Hf4Cu4Ge2Si2Bi3Sb (Fmm2, no. 42)
functional: hybrid DFT (HSE06)
calculated band-gap energy: 0.0 eV

CaTi2O4 (Cmcm, no. 63), iron dopant on a titanium site (Fe(Ti)), 1/12 substitution
functional: DFT-PBEsol
DOS near EF (about ±0.4 eV): 0.390 states/eV per atom
spin polarisation of the electronic states near the Fermi level: -14.69 %
net spin magnetic moment per cell: 2.238 Bohr magnetons
maximum site-projected spin moment: 3.046 Bohr magnetons

MgZn7S4Se4 (P3m1, no. 156), iodine dopant on a selenium site (I(Se)) (site 3 of 4), with 25% iodine
functional: DFT (LDA)
remark: doubtful
net spin magnetic moment per cell: 0.236 Bohr magnetons
maximum site-projected spin moment: 0.119 Bohr magnetons

Nb2MoZn (P4/mmm, no. 123), (110) facet, 4.6 Å slab
functional: hybrid DFT (HSE06)
workfunction: 4.7 eV

ScBiSe (P4/nmm, no. 129), (110) facet, 8.1 Å slab
functional: DFT (LDA)
workfunction: 4.0 eV

Mg2VI6 (C2/m), sheet, 2 layers
functional: HSE06+D3(BJ)
hole conductivity effective mass (directional harmonic mean): 3.039 m_e
maximum site-projected spin moment: 2.817 Bohr magnetons

SrPb3Ge2Se8 (C2, no. 5)
functional: PET-OMAD-S (machine-learned potential)
S-wave velocity of the polycrystalline material: 1.340 km/s
θD from the mean sound velocity: 147.6 K

Mg6AuBi2 (P-62m), neutral Bi-on-Mg antisite (10-fold site), 27-atom cell
functional: hybrid DFT (HSE06)
DOS near EF (about ±0.4 eV): 0.216 states/eV per atom

K3LaBr6 (R-3, no. 148), (11-20) facet, 8.2 Å slab
functional: hybrid DFT (HSE06)
mean NN distance: 3.018 Å
slab thickness between the outermost nuclei: 6.545 Å
shortest interatomic distance: 2.890 Å

Sc2ZrPd (P4/mmm, no. 123), neutral palladium-on-zirconium antisite defect (Pd(Zr)), relative to the pure elements, supercell of 32 atoms
functional: DFT (r2SCAN)
formation energy E_f: -1.0 eV

In6AlPAs6 (Imm2, no. 44)
functional: hybrid DFT (HSE06)
calculated width of the largest electronic gap close to EF: 0.722 eV
calculated E_gap (HOMO-LUMO): 0.722 eV

ScCuB (Cmcm), (100) surface, 3.4 Å film
functional: DFT (LDA)
remark: doubtful: it includes the strain energy of another functional's geometry
γ_surf: 2.3 J m-2

beta-SeO2 (Pmc21, no. 26), chromium dopant on a selenium site (Cr(Se)) (site 2 of 2), 1/8 substitution
functional: hybrid DFT (HSE06)
remark: doubtful: it includes the strain energy of another functional's geometry
energy of substitution: -2.7 eV

GaAl2As3 (Pmn21), (010) surface, 12.1 Å film
functional: HISS
electron affinity χ: 4.0 eV

Ta3Nb8 (C2/m, no. 12), neutral vacant niobium site (Va(Nb)) (next to 4 Nb and 4 Ta), simulation box of 33 atoms
functional: r2SCAN+SOC
DOS near EF (about ±0.4 eV): 1.294 states/eV per atom

Ni6SnSe2 (I4mm, no. 107), (100) facet, 5.5 Å slab
functional: DFT-PBEsol
γ_surf: 1.4 J m-2